Task: estimate the HSE06 result for interstitial H next to interstitial H in θ-Al2O3 (space group C2/m) (charge +1, spin 1/2, about C1 symmetry, nucleus: Al with 6 O at 1.85 to 2.01 Å, 3.99 Å from the atom with the most spin) (remark: this charge is never the stable one; the isotropic part lacks core polarization).
Answer: smallest-magnitude principal component of A(²⁷Al) 16.1 MHz, principal ²⁷Al hyperfine coupling of second-largest magnitude 16.1 MHz and largest-magnitude principal value of the ²⁷Al hyperfine tensor 20.2 MHz

Task: estimate the HSE06 result for Be on the Al site complexed with Mg on the Al site in 2H-AlN (charge 0, spin 1, about C1 symmetry, nucleus: Al with 4 N at 1.87 to 1.92 Å, 3.79 Å from the atom with the most spin) (remark: the isotropic part lacks core polarization).
Answer: smallest-magnitude principal component of A(²⁷Al) -11.2 MHz, principal ²⁷Al hyperfine coupling of second-largest magnitude -14.1 MHz and largest-magnitude principal value of the ²⁷Al hyperfine tensor -14.9 MHz